First-principles data

We ran HSE06 on substitutional fluorine on the oxygen site neighboring substitutional sulfur on the oxygen site in α-quartz SiO2 (net spin 1 μB at charge 0 and 0 μB at charge -1, in a metastable form at charge -1) (remark: one charge is never the lowest (negative U); such values missed their lab check) and found that its lattice relaxation energy in charge state 0, starting from the relaxed structure of charge state -1 is 2.61 eV and its lattice relaxation energy in charge state -1, starting from the relaxed structure of charge state 0 is 1.75 eV.

When a C atom (bonded to 3 H and N; one of 2 alike) of intact adsorbed SiMe3(NMe2) on clean (010) surface of β-Ga2O3 (coverage 0.73 per nm²) is calculated with r2SCAN on r2SCAN+rVV10 geometries (remark: the surface is metastable, as it has a lower form), the Bader charge on C in the ground state is 0.22 e, the Q_Bader of C (final state, incl. core-hole charge) is -0.82 e, the increase in the adsorbate's Bader electron population with the core hole (an overestimate of the charge transfer) is 0.13 and the range of initial-state C 1s core-level shifts among like atoms (max − min) is 0.24 eV.

When substitutional copper on the aluminum site in ordered Ga0.25Al0.75P (#215) (an ordered alloy) is calculated with r2SCAN (remark: the spin is unsure), the number of unpaired electrons in the +1 charge state is 3, the number of unpaired electrons in the -1 charge state is 1, the number of unpaired electrons in the -2 charge state is 0.0 and the μ_Cu in the PAW sphere at defect charge state q = +1 is 0.49 μB.

We ran DD-PBE0 on HSE06 geometries on C on Al's site next to Ca on Al's site in alpha-Al2O3 (R-3c) (charge -1, spin 1/2, about C1 symmetry, nucleus: C with 3 O at 1.34 to 1.43 Å, part of the defect and with the most spin) and found that its isotropic HFCC for ¹³C is 704 MHz, its ¹³C anisotropic hyperfine parameter b (A∥ = a + 2b) is 76.2 MHz and its net unpaired spin inside the atomic Voronoi polyhedron is 0.707 electrons.

When substitutional gallium on the hafnium site neighboring substitutional lanthanum on the hafnium site in ordered Hf0.5Zr0.5O2 (#7) (polar orthorhombic phase, Hf and Zr in alternate (001) planes, charge -1, spin 1/2, about C1 symmetry, nucleus: O with 2 Hf at 2.07 to 2.12 Å and 1 Zr at 2.15 Å, 2.62 Å from the atom with the most spin) is calculated with DD-PBE0 on HSE06 geometries (remark: this charge is never the stable one), the ¹⁷O A_iso is -6.88 MHz, the uniaxial hyperfine constant b of the oxygen-17 nucleus (A∥ = a + 2b) is -6.71 MHz, the ¹⁷O quadrupolar coupling constant CQ is 1.60 MHz and the net unpaired spin inside the atomic Voronoi polyhedron is 0.038 electrons.

We ran rev-vdW-DF2 on surface decomposition of CH2CHC* to CHCHC* + H* on the Si termination of Mo5Si3(110) and found that its stretched C-H bond length in the TS geometry (bond breaking) is 1.83 Å, its magnitude of the imaginary vibrational wavenumber at the saddle point, slab kept rigid is 875 cm⁻¹, its total net Bader charge of the adsorbed species in the TS geometry is -2.08 e and its ZPE correction to the forward barrier is -0.17 eV.

When substitutional fluorine on the oxygen site neighboring substitutional gallium on the tin site in tetragonal rutile SnO2 (in its lowest form at each charge) is calculated with HSE06 (remark: not checked against measurements), the formation energy relative to the unstrained crystal at -1.5% hydrostatic volume strain, defect charge 0 is -76 meV, the formation energy relative to the unstrained crystal at +1.5% hydrostatic volume strain, defect charge 0 is 67 meV, the E_form(ε_biax = -2%) − E_form(ε_biax = 0), (001) plane, q = 0 is -122 meV, the E_form(ε_biax = +2%) − E_form(ε_biax = 0), (001) plane, q = 0 is 58 meV, the change in defect formation energy at -1% strain under uniaxial stress along [100], charge state 0 is -10 meV and the change in defect formation energy at +1% strain under uniaxial stress along [100], charge state 0 is 9 meV.

We ran ωB97M-V//ωB97X-D3(BJ) on the gas-phase dissociation Mg(EtCp)(NH2)⁺ → Mg(NH2) + EtCp⁺ (remark: not checked against measurements; a ground state's spin is unsure) and found that its energy of dissociation at 0 K is 3.46 eV.

When the reaction AsH2C(CH3)3(g) → AsHC(CH3)3* + H* (dissociative adsorption; AsHC(CH3)3 goes to the Al atom and H to the Sb atom) at two bonded surface atoms (bare Al and bare Sb) on clean AlSb(110) surface (1.61 nm² cell) is calculated with ωB97M-V//r2SCAN+rVV10 (remark: not checked against measurements), the precursor-state adsorption energy before reaction (negative = bound) is -1.21 eV and the energy change on going from the separated reactants to the product is -0.65 eV.

We ran r2SCAN on α-phase Ga2O3 (space group R-3c) with 6.25% of the Ga atoms replaced by Ta (2.6×10²¹ cm⁻³) (periodic array of neutral dopants, at the undoped r2SCAN lattice, no spin-orbit coupling) (remark: not checked against measurements; dopant states pin the Fermi level, so the carrier count is an estimate) and found that its host-core-aligned shift of the valence band maximum (VBM) with doping is -0.108 eV, its spectral weight retained by the valence band edge is 94 %, its tantalum character of the valence band edge is 0.2 %, its minority-minus-majority spin splitting of the valence band maximum (VBM) is 0.013 eV, its change in CBM energy due to doping, with the host atom cores as reference is 0.145 eV and its spectral weight retained by the conduction band edge is 96 %.

We ran ωB97M-V/SMD//B3LYP-D4 with no outer waters on the [WO2(C7H4O3)(OH)(H2O)]⁻ anion in water (distorted octahedral, singlet, ligand bound by 1 carboxyl O and 1 phenolic O; ligand, in any protonation state: salicylate) and found that its highest occupied molecular orbital (HOMO) energy is -8.431 eV, its LUMO energy (may be a diffuse state) is 0.527 eV, its continuum solvation energy is -288.2 kJ/mol and its electric dipole moment with respect to the center of mass is 13.49 D.

We ran r2SCAN molecular dynamics on the recoil ejection of F from the surface of initially bare diamond(100), with symmetric dimers (2×1), then modified (added F: 4.0 per nm²) (kick along the outward normal to the F atom, which has 1 F-C bond to the surface and is outermost, 1.01 nm² cell at 0 K) (remark: this method missed its lab check on differences between elements' cohesive energies) and found that its min. recoil energy required for ejection is 5.57 eV and its threshold recoil energy divided by the unrelaxed removal energy is 1.11.

When the [Cr(C2H4NO2)2(H2O)2]⁺ cation in water (octahedral, quartet, ligand bound by 2 amine N and 2 carboxyl O; ligand, in any protonation state: glycinate) is calculated with B3LYP-D4/C-PCM with no outer waters, the Cr–O(carboxyl) bond length is 1.935 Å, the r(Cr–N_amine) is 2.078 Å and the Cr–O distance to the aqua ligand is 2.049 Å.

When interstitial H near the polar-face SiO2/4H-SiC interfaces, model 3 (0.1 Å into the amorphous SiO2 from interface 2, the C face, (000-1), of 4H-SiC against SiO2, bonded to 1 C at charge +1, bonded to 1 Si at charge -1, Fermi level at the VBM of 4H-SiC, against H2 molecules) is calculated with HISS (remark: one site in one model; not checked against measurements), the formation energy, charge state +1 is -1.15 eV and the formation energy, charge state 0 is 2.17 eV.

We ran collision-limit rate theory on ωB97M-V//ωB97X-D3(BJ) on gas-phase ligand exchange between AlF3 and SnCl4 to form AlClF2 and SnCl3F (remark: not checked against measurements; no saddle was found, and the real rate may be far lower) and found that its decadic logarithm of an upper limit on the probability that a collision results in reaction at 100 °C in the high-pressure limit is -6.2, its decadic logarithm of an upper limit on the probability that a collision results in reaction at 200 °C in the high-pressure limit is -4.6, its decadic logarithm of an upper limit on the probability that a collision results in reaction at 300 °C in the high-pressure limit is -3.6 and its decadic logarithm of an upper limit on the probability that a collision results in reaction at 400 °C in the high-pressure limit is -2.8.

We ran r2SCAN+rVV10 on a gain peak (mostly the N-C stretch of CH3 bonded to N) in the infrared difference spectrum (after less before, reacting groups only, field normal to the surface, 20 cm-1 line width) of the step NMe2* → MeN=CH2* + H* (earlier: NMe2 is adsorbed alone) on bare Mo(110) (1.1 nm² cell) (remark: not checked against measurements; the product may have lower forms) and found that its IR intensity increase ΔI per cell, as one line of the same peak height is 6.7 km/mol.

When substitutional nitrogen on the phosphorus site neighboring a gallium-site vacancy in cubic GaP (charge -1, spin 1, about C3v symmetry, nucleus: Ga with 4 P at 2.36 to 2.37 Å, 4.64 Å from the atom with the most spin, mean of 3 alike) is calculated with r2SCAN on HSE06 geometries, the net unpaired spin inside the atomic Voronoi polyhedron is -0.001 electrons.

When gaseous CrCp(CO)2(NO)⁺ (cation of: dicarbonyl(cyclopentadienyl)(nitrosyl)chromium) is calculated with ωB97M-V//ωB97X-D3(BJ) (remark: spin-contaminated), the spin degeneracy of the electronic ground state is 2.

When a substrate-free layer, 0.67 nm thick, parallel to the (100) plane of TaC (#225) (3 atomic layers, 300 K, current along [001]) is calculated with PBEsol on rescaled r2SCAN geometries (remark: not checked against measurements), the ballistic conductance per unit width at E − EF = -0.2 eV is 7.37 G₀/nm, the ballistic conductance per unit width at E − EF = -0.1 eV is 7.57 G₀/nm, the ballistic conductance per unit width at E − EF = +0.1 eV is 7.95 G₀/nm and the ballistic conductance per unit width at E − EF = +0.2 eV is 8.11 G₀/nm.

When the substitutionally S-doped Σ9 (221)[1-10] symmetric tilt boundary in fcc Cu (one S atom per 0.39 nm² of boundary, pulled along its normal at 0 K with the lateral lattice held, 80-site bicrystal 5.1 Å across at its narrowest with boundaries 12 Å apart, strain counted from the clean bicrystal's length, tension positive) is calculated with r2SCAN (remark: not fully relaxed), the normal stress under 11.25% tensile strain is 8.4 GPa, the normal stress under 12% tensile strain is 7.9 GPa and the normal stress under 21% tensile strain is 7.8 GPa.

We ran PBEsol on HSE06 geometries on substitutional iron on the aluminum site in w-AlN (charge 0, spin 5/2, about C3v symmetry, nucleus: Al with 4 N at 1.88 to 1.90 Å, 3.09 Å from the atom with the most spin, mean of 3 alike) and found that its ²⁷Al nuclear quadrupole coupling constant (NQCC) is 1.75 MHz and its net unpaired spin inside the atomic Voronoi polyhedron is 0.013 electrons.

When zb-Al0.75Sc0.25N:Mg,Si with Mg on 8.33% and Si on 8.33% of cation sites (stress-free, one quasi-random Al28Sc12Si4Mg4N48 cell) is calculated with r2SCAN+rVV10 (remark: the same calculation in HSE06 missed its lab check), the calculated energy gap (counting any defect levels) is 2.8 eV.

When substitutional lutetium on the hafnium site in HfO2 (#29) (charge +1, spin 1, about C1 symmetry, nucleus: O with 2 Hf at 2.12 to 2.16 Å, 1 Lu at 2.35 Å and 1 O at 2.36 Å, with the most spin) is calculated with PBEsol on HSE06 geometries (remark: a lower, rearranged state exists; the electron may be partly the host's own), the ¹⁷O A_iso is -12.8 MHz, the uniaxial hyperfine constant b of the oxygen-17 nucleus (A∥ = a + 2b) is -34.1 MHz, the ¹⁷O quadrupolar coupling constant CQ is -6.65 MHz and the net unpaired spin inside the atomic Voronoi polyhedron is 0.451 electrons.

When the band of the Si-N stretch of NH2 bonded to Hf and Si (one mode per cell) at the reacting site before the step N-Hf(NH2)(NEtMe)2* + NH3 → N-Hf(NH2)2(NEtMe)* + HNEtMe (earlier: Hf(NEtMe)4 binds at N-H and loses NEtMe as HNEtMe, then NH3 replaces the grafted group's NEtMe with NH2, releasing HNEtMe) on β-Si3N4(0001) with 6.0 NH2 and 6.0 NH per nm² (1.5 nm² cell) is calculated with rev-vdW-DF2, the bond length averaged over the stretching bonds is 1.770 Å.